formula; symmetry; case; method; remark; result
(110) surface of molybdenum with a 2×1 superstructure of oxygen in threefold hollows at half-monolayer coverage; -; Mo atom (bonded to 2 O and 2 Cl, and to O and Mo of the surface) of intact adsorbed MoO2Cl2, coverage 0.89 per nm²; RPBE ΔSCF on r2SCAN+rVV10 geometries; "its lab check passed, but had no case like this; partly dissociated, with a bond stretched by over 18%; less sure for a transition metal in a compound"; "Mo 3d5/2 core-electron binding energy (CEBE) from E_F on a scale anchored to one measured line 229.65 eV; molybdenum 3d5/2 core-electron binding energy shift (ΔCEBE) from the same level in the substrate 1.75 eV"
amorphous oxide of Ga and Zn in the atomic ratio 2:1; -; "Ga atom (bonded to 4 O; 2.99 Å from the defect) at an O vacancy holding two H (charge 0; as two H on metals; the missing O was bonded to 3 Ga; nearest metals Ga at 1.6 Å, Ga at 2.2 Å, Ga at 3.1 Å, Zn at 3.2 Å and Ga at 3.3 Å)"; r2SCAN; "not checked against measurements; a learned potential made the glass; with the core hole its sign may differ"; "Ga 1s binding energy shift without final-state effects, relative to the Ga average in the defect-free film 0.15 eV; initial-state contribution to the Ga 1s binding energy shift, referenced to the same atom with no defect present 0.35 eV"
amorphous InGaZnO_x (In/Ga/Zn molar ratio 1/2/1); -; "In atom (bonded to 5 O; 3.56 Å from the defect) at interstitial H (charge -1; as H on metal; nearest metals Zn at 1.6 Å, Ga at 1.8 Å, In at 3.1 Å, Ga at 3.2 Å and Ga at 3.2 Å)"; r2SCAN; "not checked against measurements; a learned potential made the glass; usually not the lowest form at this charge; without the cell's charged background, about 0.2 eV higher per unit of positive charge; with the core hole its sign may differ"; "In 1s binding energy shift without final-state effects, relative to the In average in the defect-free film 0.23 eV; initial-state contribution to the In 1s binding energy shift, referenced to the same atom with no defect present 0.18 eV"
AlN; P63mc, hexagonal; wurtzite structure, in shear on (10-10) along [0001], other stresses relaxed; r2SCAN; past the first instability in r2SCAN; "shear-induced dilatation at 28% shear strain -1.4 %; shear-induced dilatation at 31.5% shear strain -2.4 %; shear-induced dilatation at 32.4% shear strain -2.7 %; shear-induced dilatation at 33.2% shear strain -3.5 %"
single gas-phase pair of neutral F and Pt atoms; -; lowest electronic state found, spin-unrestricted; scalar-relativistic r2SCAN; -; "expectation value of the S² operator with the atoms 0.6 Å apart 0.76; expectation value of the S² operator with the atoms 0.7 Å apart 0.76; expectation value of the S² operator with the atoms 0.8 Å apart 0.75; expectation value of the S² operator with the atoms 0.9 Å apart 0.76; expectation value of the S² operator with the atoms 1 Å apart 0.76; expectation value of the S² operator with the atoms 1.1 Å apart 0.76"
methyl-functionalized amorphous SiO2 (model of SiOCH) with 2.8 Si-CH3/nm² and 1.4 OH/nm²; -; reaction Ru(cymene)(chd) → Ru(cymene)* + chd (Ru(cymene)(chd) = (1,3-cyclohexadiene)(p-cymene)ruthenium), 1.45 nm² cell; r2SCAN+rVV10; "this method missed its lab check on barriers; a higher saddle may lie on the way; a lower path may exist; one patch of a glass that a learned potential made; the slab may have a lower form"; "transition-state energy relative to the adsorbed state 3.72 eV; apparent barrier (transition state vs. separated reactants) 2.79 eV"
an isolated pair of neutral Pd and Hf atoms; -; lowest electronic state found, head-on collision, by centre-of-mass energy; scalar-relativistic CCSD(T); "not checked against measurements; lacks spin-orbit coupling, which matters here; less sure, as one determinant describes the pair poorly"; internuclear separation at closest approach for E = 100 eV 1.162 Å
Ru; P63/mmc, hexagonal; point defect P_Ru; r2SCAN; not checked against measurements; formation energy relative to the most stable P site 0.00 eV
ZrCp(NMe2)3 adsorbed on bare NiSi(010), in the setting Pnma, whose b is the shortest axis; -; coverage 0.44 per nm², intact; r2SCAN+rVV10; "the thin slab distorts; the surface is metastable, as it has a lower form"; "shortest adsorbate–surface Zr–Ni distance 3.38 Å; shortest adsorbate–surface N–Ni distance 2.08 Å; shortest adsorbate–surface N–Si distance 1.91 Å; maximum change in Zr–N bond length upon adsorption 0.237 Å; maximum change in Zr–C bond length upon adsorption 0.047 Å; maximum change in C–N bond length upon adsorption 0.032 Å"
amorphous In-Ga-Zn oxide (In:Ga:Zn = 4:2:3); -; "O atom (bonded to 4 In; 3.58 Å from the defect) at an O vacancy holding one H (charge +1; as H on metal; the missing O was bonded to 1 In, 1 Ga and 1 Zn; nearest metals Ga at 2.0 Å, Zn at 2.0 Å, In at 2.2 Å, In at 3.2 Å and In at 3.3 Å)"; LAK on r2SCAN geometries; "such values missed their lab check; a learned potential made the glass; includes a lasting rearrangement of the glass"; NQCC C_Q for ¹⁷O 1.73 MHz
otherwise H-covered Si(001) with a (2×1) reconstruction; -; reaction Br* + H* → HBr(g) (recombinative desorption) at facing atoms of two dimer rows (Ge-Br and Ge-H), 2.36 nm² cell; rev-vdW-DF2//r2SCAN+rVV10; "not checked against measurements; a state with two lone dangling bonds may have a lower, spin-polarized form"; ΔE to the non-interacting products (reaction energy) 2.52 eV
amorphous Ga2O3 containing an O_i defect; -; at a site where it rests at charge 0 as a peroxide ion, with O bonded to Ga at 1.86 Å, Ga at 2.16 Å, and O bonded to Ga at 1.90 Å, Ga at 2.16 Å; r2SCAN; "a learned potential made the glass; not checked against measurements, and a related check on crystals missed; the RPA puts such levels lower in energy; one site in one model"; E_c − ε(0/2-) 1.03 eV
atomic P on the Si-terminated C54-TiSi2(111) surface; -; axes a < b < c, 1.5 P atoms/nm², most stable site; RPBE on rescaled rev-vdW-DF2 geometries; "the same calculation in rev-vdW-DF2 missed its lab check on pure metals; the clean surface is partly reconstructed"; adsorption energy for PH3(g) + * → P* + 3/2 H2(g) (negative if exothermic) -0.51 eV
InGaZnO4 in the amorphous state; -; O atom (neighbours Ga at 1.81 Å (which has 4 O), Ga at 1.94 Å (5 O), In at 2.07 Å (5 O)), defect-free, quenched sample 6; r2SCAN; "not checked against measurements; a learned potential made the glass"; O 1s binding energy shift without final-state effects, relative to the O average in the defect-free film 0.12 eV
substitutional C on one S site with an adjacent S vacancy on the opposite side of free-standing monolayer 2H-WS2; -; -; r2SCAN+rVV10; "a lower bound, as the guest's own compounds aren't counted; not checked against measurements"; "formation energy for q = 0, W-rich, with μ_C set by graphite 3.13 eV; formation energy for q = 0, S-rich, with μ_C set by graphite 5.68 eV"
beta-Si3N4; P63/m; Mn on Si's site, net spin 3 μB at charge 0 and 4 μB at charge -1; DD-r2SCAN; such barriers missed their lab check, and real ones can be far lower; Marcus barrier for hole capture in charge state -1 0.25 eV